According to SevenNet-0 (machine-learned potential), MgHgS2 (space group P3m1) has a shear modulus (Hill average) of 15.64 GPa, a Young's modulus (Hill average) of 42.46 GPa, an elastic constant C11 of 71.85 GPa, an elastic constant C12 of 43.41 GPa, an elastic constant C13 of 34.51 GPa and an elastic constant C33 of 77.47 GPa.
At the MACE-MPA-0 (machine-learned potential) level, ZrCoCuZn (space group F-43m) shows a shear modulus (Hill average) of 23.64 GPa, a Young's modulus (Hill average) of 66.99 GPa, an elastic constant C11 of 147.1 GPa, an elastic constant C12 of 127.8 GPa, an elastic constant C44 of 42.35 GPa and a Poisson's ratio (Hill average) of 0.417.
At the PET-OMat-S+D3(BJ) (machine-learned potential) level, KLi2P (space group R3m) shows a shear modulus (Hill average) of 14.13 GPa, a Young's modulus (Hill average) of 35.56 GPa, an elastic constant C11 of 85.33 GPa, an elastic constant C12 of 7.07 GPa, an elastic constant C13 of -1.12 GPa and an elastic constant C33 of 50.02 GPa.
At the PET-OMAD-S (machine-learned potential) level, CuIn4AlTe8 (space group P-42m) shows a shear modulus (Hill average) of 15.53 GPa, a Young's modulus (Hill average) of 39.19 GPa, an elastic constant C11 of 39.23 GPa, an elastic constant C12 of 18.01 GPa, an elastic constant C13 of 22.89 GPa and an elastic constant C33 of 42.27 GPa.
According to DFT-PBEsol, CaSnP2O8 (space group C2/m) has a shear modulus (Hill average) of 49.28 GPa, a Young's modulus (Hill average) of 120.6 GPa, a Poisson's ratio (Hill average) of 0.223, a longitudinal speed of sound in a polycrystal of 6.021 km/s and a transverse speed of sound in a polycrystal of 3.594 km/s.
According to PET-MAD-S 1.6 (machine-learned potential), Na3IF2 (space group P-3m1) has a shear modulus (Hill average) of 16.50 GPa, a Young's modulus (Hill average) of 42.04 GPa, an elastic constant C11 of 58.90 GPa, an elastic constant C12 of 24.72 GPa, an elastic constant C13 of 21.86 GPa and an elastic constant C33 of 35.06 GPa.
According to PET-OMat-S (machine-learned potential), AlYPd2 (space group P4/mmm) has a shear modulus (Hill average) of 31.71 GPa, a Young's modulus (Hill average) of 86.21 GPa, an elastic constant C11 of 122.7 GPa, an elastic constant C12 of 77.05 GPa, an elastic constant C13 of 98.16 GPa and an elastic constant C33 of 149.6 GPa.
According to MEAM (force field), Mn5Fe3 (space group R32) has a shear modulus (Hill average) of 64.21 GPa, a Young's modulus (Hill average) of 167.4 GPa, a highest zone-centre vibration of the computed cell of 298.9 cm⁻¹, a Poisson's ratio (Hill average) of 0.303, a longitudinal speed of sound in a polycrystal of 5.530 km/s and a transverse speed of sound in a polycrystal of 2.938 km/s.
At the DFT-PBEsol level, Sr2LaRuO6 (space group R-3) (remark: not the ground state) shows a shear modulus (Hill average) of 41.32 GPa, a Young's modulus (Hill average) of 111.8 GPa, an elastic constant C11 of 217.0 GPa, an elastic constant C12 of 110.0 GPa, an elastic constant C13 of 79.80 GPa and an elastic constant C33 of 179.5 GPa.
At the MACE-MPA-0 (machine-learned potential) level, TaAuCu (space group P-6m2) shows a shear modulus (Hill average) of 65.28 GPa, a Young's modulus (Hill average) of 178.9 GPa, an elastic constant C11 of 354.9 GPa, an elastic constant C12 of 192.9 GPa, an elastic constant C13 of 152.1 GPa and an elastic constant C33 of 361.7 GPa.
At the DFT-PBEsol level, Cd3HgZn2Te6 (space group P3m1) shows a shear modulus (Hill average) of 16.27 GPa, a Young's modulus (Hill average) of 43.40 GPa, an elastic constant C11 of 67.75 GPa, an elastic constant C12 of 31.73 GPa and an elastic constant C13 of 29.21 GPa.
According to MACE-MPA-0 (machine-learned potential), Y2Pd4AlGa3 (space group Amm2) has a shear modulus (Hill average) of 21.75 GPa, a Young's modulus (Hill average) of 59.92 GPa, a Poisson's ratio (Hill average) of 0.378, a longitudinal speed of sound in a polycrystal of 3.862 km/s, a transverse speed of sound in a polycrystal of 1.712 km/s and an elastic Debye temperature of 216.4 K.
At the MACE-MPA-0+D3(BJ) (machine-learned potential) level, Ca4B2O6BrCl (space group P3m1) shows a shear modulus (Hill average) of 22.76 GPa, a Young's modulus (Hill average) of 60.77 GPa, an elastic constant C11 of 137.3 GPa, an elastic constant C12 of 55.15 GPa, an elastic constant C13 of 26.75 GPa and an elastic constant C33 of 85.54 GPa.
At the DFT-PBEsol level, Bi2ScAlO6 (space group R3) shows a shear modulus (Hill average) of 61.07 GPa, a Young's modulus (Hill average) of 156.9 GPa, a highest zone-centre vibration of the computed cell of 692.2 cm⁻¹, an energy of mixing from BiAlO3 and BiScO3 in the R3c structure of 7.273 meV/atom, a Poisson's ratio (Hill average) of 0.285 and a longitudinal speed of sound in a polycrystal of 5.051 km/s.
According to PET-OMAD-S (machine-learned potential), LiZnSeCl (space group R3m) has a shear modulus (Hill average) of 13.78 GPa, a Young's modulus (Hill average) of 36.81 GPa, an elastic constant C11 of 75.07 GPa, an elastic constant C12 of 33.39 GPa, an elastic constant C13 of 20.47 GPa and an elastic constant C33 of 49.22 GPa.
According to SevenNet-l3i5 (machine-learned potential), Mg2Zn2SnWO8 (space group C2/m) has a shear modulus (Hill average) of 51.82 GPa, a Young's modulus (Hill average) of 137.3 GPa, a Poisson's ratio (Hill average) of 0.325, a longitudinal speed of sound in a polycrystal of 5.740 km/s, a transverse speed of sound in a polycrystal of 2.926 km/s and an elastic Debye temperature of 426.9 K.
At the PET-OMat-S (machine-learned potential) level, ZrTi2InC (space group P4/mmm) shows a shear modulus (Hill average) of 80.14 GPa, a Young's modulus (Hill average) of 201.0 GPa, an elastic constant C11 of 262.8 GPa, an elastic constant C12 of 90.52 GPa, an elastic constant C13 of 63.87 GPa and an elastic constant C33 of 263.3 GPa.
At the DFT-PBEsol level, Fr2ZnF4 (space group I4/mmm) shows a shear modulus (Hill average) of 13.31 GPa, a Young's modulus (Hill average) of 34.71 GPa, an elastic constant C11 of 54.65 GPa, an elastic constant C12 of 25.86 GPa and an elastic constant C13 of 18.09 GPa.
At the PET-OMat-S (machine-learned potential) level, HfGa2Al (space group I4/mmm) shows a shear modulus (Hill average) of 61.31 GPa, a Young's modulus (Hill average) of 151.4 GPa, an elastic constant C11 of 162.6 GPa, an elastic constant C12 of 72.48 GPa, an elastic constant C13 of 55.95 GPa and an elastic constant C33 of 163.2 GPa.
According to DFT-PBEsol, CaMgIn2 (space group Fm-3m) has a shear modulus (Hill average) of 20.80 GPa, a Young's modulus (Hill average) of 53.43 GPa, an elastic constant C11 of 61.18 GPa, an elastic constant C12 of 31.46 GPa, an elastic constant C44 of 26.05 GPa and a Poisson's ratio (Hill average) of 0.285.
At the rigid-ion Morse (force field) level, SrCaZr2O6 (space group Imm2) shows a shear modulus (Hill average) of 89.04 GPa, a Young's modulus (Hill average) of 228.2 GPa, a Poisson's ratio (Hill average) of 0.282, a longitudinal speed of sound in a polycrystal of 7.695 km/s, a transverse speed of sound in a polycrystal of 4.242 km/s and an elastic Debye temperature of 589.2 K.
According to Stillinger-Weber (force field), Cd5ZnSe3Te3 (space group P3m1) has a shear modulus (Hill average) of 24.97 GPa, a Young's modulus (Hill average) of 64.13 GPa, an elastic constant C11 of 82.76 GPa, an elastic constant C12 of 33.37 GPa, an elastic constant C13 of 30.67 GPa and an elastic constant C33 of 90.56 GPa.
According to DFT-PBEsol, Ga3AlSbAs3 (space group Amm2) has a shear modulus (Hill average) of 38.41 GPa, a Young's modulus (Hill average) of 96.15 GPa, a Poisson's ratio (Hill average) of 0.252, a Vickers hardness (empirical estimate) of 5.800 GPa and a longitudinal speed of sound in a polycrystal of 4.805 km/s.
At the PET-MAD-S 1.6 (machine-learned potential) level, TaVPd2Si4 (space group P4/mmm) shows a shear modulus (Hill average) of 50.80 GPa, a Young's modulus (Hill average) of 138.5 GPa, an elastic constant C11 of 205.7 GPa, an elastic constant C12 of 155.2 GPa, an elastic constant C13 of 146.8 GPa and an elastic constant C33 of 206.5 GPa.